{"compound": "F interstitial in amorphous In-Ga-Zn-O (In:Ga:Zn = 5:1:3)", "system": "mean over sites", "method": "HSE06", "remark": "a learned potential made the glass; not checked against measurements; a lower hop is often missed; one hop doesn't show how mobile it is", "lowest Em for one F hop, q = -1 [eV]": 0.96}
{"compound": "molecule of O2 occupying an interstice of the amorphous In2O3 network", "system": "mean over sites beside voids", "method": "DD-PBE0", "remark": "a learned potential made the glass; not checked against measurements; it may sooner change its charge at most sites; a lower hop is often missed; one hop doesn't show how mobile it is; the sites that gave a value needn't be typical", "minimum energy barrier for one O2 hop to another site at charge 0 [eV]": 1.45}